First-principles data

compound  space group  method  remark  formation energy from the elements [eV atom⁻¹]
NaSbSeTe  R3m, no. 160  hybrid DFT (HSE06)  -  -0.58
CuCrCl3Br  P1  PET-OMat-S (machine-learned potential)  not the ground state  -0.86
Sc5SeS4  Immm  hybrid DFT (HSE06)  -  -1.96
Zr3RhFe2Al3  P-62m  optB86b-vdW  doubtful: it includes the strain energy of another functional's geometry  -0.58
Fe4Ni2GaGe  P-4m2, no. 115  DFT (PBEsol)  -  -0.18
Fe7Ga3  C2/m, no. 12  DFT (r2SCAN)  -  -0.11
CrPt6Ga  P4/mmm  OFR2  doubtful: it includes the strain energy of another functional's geometry  -0.34
Ge5Si10C  P3m1, no. 156  hybrid DFT (HSE06)  doubtful: it includes the strain energy of another functional's geometry  0.18
V2PtAuNi8  P-4m2, no. 115  MACE-MPA-0 (machine-learned potential)  -  -0.11
RuWPtAl  F-43m  PET-OMat-S (machine-learned potential)  -  -0.01
ZrPd2Ga  Fm-3m  MACE-MPA-0 (machine-learned potential)  -  -0.73
Mg2Pb3GeSn2Te8  C2/m  DFT (r2SCAN)  -  -0.46
Ti3Ru2In3  P-62m, no. 189  DFT (r2SCAN)  -  -0.41
InGa2BP4  R3m  DFT (PBEsol)  -  -0.11
AuCu2GaS4  I-42m, no. 121  optB88-vdW  doubtful: it includes the strain energy of another functional's geometry  -0.40
Hf3Pb3C4Ge2  Pmm2, no. 25  hybrid DFT (HSE06)  doubtful: it includes the strain energy of another functional's geometry  0.75
CaSmPd2As2  P-3m1, no. 164  DFT (PBEsol)  -  -1.04
Mn5CoNi  R3m  DFT (r2SCAN)  -  0.44
HfAgCuAl  F-43m, no. 216  PET-OMat-S (machine-learned potential)  -  -0.18
MgY2Se4  I-4, no. 82  DFT (r2SCAN)  -  -1.71
Ag3Rh3Ir6Al4  Cm, no. 8  DFT (r2SCAN)  -  -0.18
HfSi3S8  C2/m, no. 12  SevenNet-l3i5 (machine-learned potential)  -  -0.56
Cu2CaGeS2Se2  C2, no. 5  MACE-MPA-0 (machine-learned potential)  -  -0.69
HfPt2  I4/mmm, no. 139  AM05  doubtful: it includes the strain energy of another functional's geometry  -1.02